First-principles data

At the r2SCAN level, In4NiLa2Ge2 (space group I4/mmm) shows a density of states within about 0.2 eV of the Fermi energy of 0.380 states/eV per atom.